DFT results

## monoclinic PdRuSbTe3 [P21]
r2SCAN+rVV10 results
net moment: 0.00 μB/atom

## trigonal Zr16Te31 (zirconium telluride) [P3m1], (0001)-oriented surface, slab: large
DFT-r2SCAN results
adsorption energy of H by r2SCAN: -0.47 eV
adsorption energy of N by r2SCAN: -2.82 eV
adsorption energy of H less that of N by r2SCAN: 2.34 eV